First-principles data

the Ti-Ag-Sn compound TiAgSn [F-43m] was studied in OFR2 (remark: not the ground state), where its volume per atom equals 20.8 Å^3/atom.

Within r²SCAN, In3AlN3As [Pmm2] is found to have a volume per atom of 16.9 Å^3/atom.